Computed values

Q: What does PET-OMat-S (machine-learned potential) give for a neutral germanium vacancy (site 1 of 2) in a sheet of GeAsSe (24 atoms per supercell, pure elements as reference)?
A: The formation energy is 2.09 eV.

Q: What does PBE give for Pd$_{3}$CoN (P4/mmm)?
A: The volume per atom is 13.1 Å3/atom.

Task: estimate the HSE06 result for the (010) face of SnHfO$_{4}$ (Cmmm) (6.9 Å thick layer).
Answer: theoretical VBM–CBM gap 4.23 eV

Q: What does revPBE give for a neutral germanium vacancy in L21 ZnNi$_{2}$Ge (supercell of 32 atoms)?
A: The N(E) within ~0.4 eV of E$_{F}$ is 0.522 states/eV per atom.